Computed values

Sr3AlAs3 (space group Cmce), Co on Al's site by r2SCAN+rVV10 with HSE06 band edges -> emission width at 300 K (electron capture at charge 0) 0.28 eV
RhZn5(011) surface (space group Immm, #71), Zn-terminated, with Rh beneath and, on the other side, Zn-terminated, with Zn and Zn beneath by r2SCAN meta-GGA -> mean surface energy 1.28 J/m², mean tensile surface stress averaged over directions 2.9 N/m
PrCo2P2(001) surface (space group I4/mmm, #139), P-terminated, with 2 Co beneath by r2SCAN meta-GGA -> work function 5.09 eV
polar orthorhombic HfO2 (space group Pca21, #29), V_Hf center by HSE06 hybrid DFT (remark: v_Hf can rearrange into a lower defect) -> net spin moment (charge -2) 0 μB
CuScHfS4 (space group Imma, #74), V_Cu center by HSE06 hybrid DFT -> transition level above valence band (0/-1) 0.01 eV, transition level below conduction band (0/-1) 0.89 eV
MgO, Ti migration by the interstitial mechanism, rock-salt, charge +2, unpaired electrons: 2 by r2SCAN meta-GGA (remark: In r2SCAN a form with the displaced host atom further from the guest, or the host further rearranged, lies up to 0.2 eV below the lowest compact form; this method missed its lab check) -> migration barrier (in all three dimensions) 0.84 eV
SrCu(OH)4·H2O(100) surface (space group P2/c, #13), H-terminated, with O and H beneath and, on the other side, H-terminated, with H and O beneath by r2SCAN meta-GGA -> mean surface energy 0.28 J/m², filled surface states above valence top 0.13 eV, mean tensile surface stress averaged over directions 0.2 N/m
Na2CuH3 (space group Cmce, #64), Cu_Na center, 8f site, fractional coordinates 0, 0.05, 0.15 by r2SCAN with HSE06 band edges -> transition level above valence band (+1/0) 0.36 eV, transition level below conduction band (+1/0) 3.29 eV, transition level above valence band (0/-2) 3.04 eV, transition level below conduction band (0/-2) 0.61 eV
CuAu-ordered Ga0.5Al0.5N, vanadium incorporated on the Ga sublattice, at the chemical potential limit most favorable to the defect by r2SCAN with HSE06 band edges -> formation energy with Fermi level at valence band top (charge +2) -2.33 eV, formation energy with Fermi level at valence band top (charge +1) -0.76 eV, formation energy with Fermi level at valence band top (charge 0) 1.62 eV, formation energy with Fermi level at valence band top (charge -1) 6.07 eV
HfZrSbP(10-10) surface (space group P63mc, #186), terminated by Sb (out of HfZrSb), with HfZr (out of HfZrSb) and 2 P beneath by r2SCAN meta-GGA -> work function 4.20 eV
AlIrO4(100) surface (space group Cmmm, #65), O-terminated, with AlIrO2 beneath by r2SCAN meta-GGA -> tensile surface stress averaged over directions 2.9 N/m
AsP2 (space group C2/m, #12) by r2SCAN+rVV10 -> layer spacing in the crystal 5.51 Å, shortest contact between layers 3.42 Å
Ca4GeN4 (space group P21/c, #14), Li_Ca center, 4e site, x = 0.42, y = 0.24, z = 0.46, in the growth limit that most favours the defect by r2SCAN with HSE06 band edges -> formation energy with Fermi level in mid gap 1.40 eV
triclinic CaSi2O5, H_i center, at the chemical potential limit most favorable to the defect by r2SCAN with HSE06 band edges -> formation energy with Fermi level in mid gap 1.57 eV
BaZr(BO3)2 (space group R-3, #148), V_O center by DD-RSH-CAM (remark: further charges may be stable) -> transition level above valence band (+2/0) 4.77 eV, transition level below conduction band (+2/0) 3.40 eV, transition level above valence band (0/-1) 6.72 eV, transition level below conduction band (0/-1) 1.45 eV, transition level above valence band (-1/-2) 7.32 eV, transition level below conduction band (-1/-2) 0.85 eV
LaBi3S6 (space group P21/m), neutral La vacancy, La-rich by r2SCAN+rVV10 -> unrelaxed formation energy 10.09 eV
K2ZrSi3O9 (space group P63/m), Tm on K's site by r2SCAN with HSE06 band edges (remark: further charges may be stable) -> unpaired electrons outside 4f shells (charge +2) 0.00, unpaired electrons outside 4f shells (charge +1) 1, unpaired electrons outside 4f shells (charge 0) 0.00
ZrSnF6 (space group P2/c, #13), Sn_i center by r2SCAN+rVV10 with HSE06 band edges (remark: further charges may be stable) -> transition level above valence band (+4/+2) 1.28 eV, transition level below conduction band (+4/+2) 3.74 eV, transition level above valence band (+2/0) 2.94 eV, transition level below conduction band (+2/0) 2.09 eV, transition level above valence band (0/-1) 3.90 eV, transition level below conduction band (0/-1) 1.12 eV
Nb5Ge0.75Ga2.25 (space group I4/mcm, #140), chemically disordered alloy by r2SCAN meta-GGA -> formation energy -0.45 eV per atom
BaSi(PO4)2 (space group C2/m), Al on Si's site by r2SCAN with HSE06 band edges (remark: further charges may be stable) -> transition level above valence band (0/-1) 1.50 eV, transition level below conduction band (0/-1) 5.89 eV
Mn3Fe3Ga2(010) surface (space group Pmmm, #47), MnFeGa2-terminated, with Mn2Fe2 beneath and, on the other side, Mn2Fe2-terminated, with MnFeGa2 beneath by r2SCAN meta-GGA -> mean surface energy 1.89 J/m², mean tensile surface stress averaged over directions 1.4 N/m
BaZn2(AsO4)2 (space group P21/c, #14), V_Ba center by r2SCAN with HSE06 band edges -> unpaired electrons (charge +1) 1, unpaired electrons (charge 0) 0.00, unpaired electrons (charge -1) 1, unpaired electrons (charge -2) 0.00
double perovskite Ca3WO6, C_O center, Wyckoff 4e, x = 0.26, y = 0.73, z = 0.43 by r2SCAN with HSE06 band edges -> unpaired electrons (charge +4) 0.00, unpaired electrons (charge +2) 0.00, unpaired electrons (charge +1) 1, unpaired electrons (charge -2) 0.00
orthorhombic BeSiN2, C_N center, Wyckoff position 4a at (0.08, 0.62, 0.37), chemical potentials most favourable to the defect by r2SCAN with HSE06 band edges -> formation energy with Fermi level at valence band top (charge +1) 1.71 eV, formation energy with Fermi level at valence band top (charge 0) 2.53 eV, formation energy with Fermi level at valence band top (charge -1) 4.77 eV